| Crystal | Space group | Method | Formation energy [eV per atom] | experiment |
|---|---|---|---|---|
| ThNBr | P4/nmm, tetragonal | DFT (r2SCAN) | -2.24 | - |
| PdCd | P4/mmm, tetragonal | DFT (r2SCAN) | -0.46 | - |
| Na2HfCl6 | P2_1/c, monoclinic | r2SCAN+rVV10 | -2.20 | Na2HfCl6 (phase not stated): formation enthalpy -1857 kJ/mol (298 K) |
| YNiIn2 | Cmcm, orthorhombic | DFT (r2SCAN) | -0.54 | - |